Computed values

Compound  Case  Method  C$_Q$(⁶⁹Ga) [MHz]  Spin density integrated over the atom's Voronoi cell [electrons]
GaN  Fe$_{\mathrm{Ga}}$-P$_{\mathrm{N}}$ pair, charge -1, spin 2, about Cs symmetry, nucleus: Ga with 3 N at 1.95 Å and 1 P at 2.20 Å, 3.75 Å from the atom with the most spin  PBEsol on HSE06 geometries  -10.3  0.008
monoclinic Ga$_2$O$_3$  Ca$_{\mathrm{Ga}}$-V$_{\mathrm{Ga}}$ pair, charge -1, spin 1/2, on the Ga site with 4 O at a mean 1.84 Å and the Ga site with 6 O at a mean 2.00 Å, about C1 symmetry, nucleus: Ga with 5 O at 1.87 to 2.05 Å, 3.85 Å from the atom with the most spin  PBEsol on HSE06 geometries  27.9  0.002